Simulation summary

compound	symmetry	system	functional	density of electronic states g(E) within roughly 0.4 eV on either side of the Fermi level [states/eV per atom]
LaZnGa₃	I4mm, no. 107	Li substitutional on Ga (5-fold site), 1 in every 15 substituted	r²SCAN	0.284